Computed values

transition-state theory on rev-vdW-DF2//r2SCAN+rVV10 (no better than guessing on published processes) predicts that the initial uptake of tricarbonyl(trimethylenemethane)ruthenium after the inhibitor 3-hexyne (100 Pa; a layer with a one-molecule gap in each cell wherever it stays) on clean Ru(0001) compared with amorphous TiO2 with an OH density of 4.1 nm⁻² (precursor at 10 Pa) (remark: this method missed its lab check on sticking probabilities; first steps on ideal surfaces, not a film's selectivity; one patch of a glass that a learned potential made; the limits are for a further step that takes 1 s or no time; this approach missed its lab check on selectivity; uptake on Ru(0001) is rough; uptake on TiO2 is rough) has a lower bound on log10(r_uptake on Ru(0001) / r_uptake on TiO2) at 350 °C of -4.0 and an upper limit of log10(R_Ru(0001)/R_TiO2) for uptake at 350 °C of -1.5.